Calculated properties

We ran r2SCAN meta-GGA on Fe4Mn3 [I4/mmm] and found that its density is 7.29 g/cc.

We ran r2SCAN meta-GGA on MoPt14Zn [P4/mmm] and found that its real part of the dielectric constant at a wavelength of 633 nm is -23 and its ε″(633 nm) is 30.

When Sb-121 Moessbauer spectrometry of Co6Sc12Sb [Im-3] is calculated with r2SCAN meta-GGA, the Sb isomer shift relative to InSb is 1.91 mm/s and the e²qQ for Sb is 0.00 mm/s.

We ran r2SCAN+rVV10 on C12H11FeNO5S [P-1] and found that its C 2p orbital occupancy per atom is 2.6, its mean energy of the filled carbon 2p states measured from the valence band edge is -5.66 eV, its O 2p orbital occupancy per atom is 4.5, its mean energy of the filled oxygen 2p states measured from the valence band edge is -5.22 eV, its S 3p orbital occupancy per atom is 4.4 and its mean energy of the filled sulfur 3p states measured from the valence band edge is -2.07 eV.